Calculated properties

Crystal; Case; Functional; Remark; Result
cluster of 4 Bi atoms on a 4H-SiC(0001) surface whose top-layer Si atoms are each terminated by a single H; lowest-energy geometry found, no chemical reaction with the support; HSE06+D3(BJ)//r2SCAN+rVV10; the same calculation in r2SCAN+rVV10 missed its lab check; "average binding energy per atom of the supported cluster, free-atom reference (positive = bound) 2.27 eV; E_frag (2 + 2 atoms, fragments adsorbed) 3.42 eV"
Nb_2 cluster on TiN(111) with NH at 100% of the next-layer N sites; lowest-energy geometry found, no chemical reaction with the support; DFT-PBEsol; "the same calculation in r2SCAN+rVV10 missed its lab check; rests on an intact structure that is metastable against reacting with the surface; the program warned about an electronic state; an idealized termination"; average binding energy per atom of the supported cluster, free-atom reference (positive = bound) 5.90 eV
Mo_4 on clean Si(100)-p(2×2) with buckled dimers; lowest-energy geometry found, no chemical reaction with the support; HSE06+D3(BJ)//r2SCAN+rVV10; "the same calculation in r2SCAN+rVV10 missed its lab check; an atom lies within the surface; a much lower form may have been missed; rests on an intact structure that is metastable against reacting with the surface; the flat form isn't level"; "average binding energy per atom of the supported cluster, free-atom reference (positive = bound) 4.64 eV; E_frag (2 + 2 atoms, fragments adsorbed) 0.75 eV"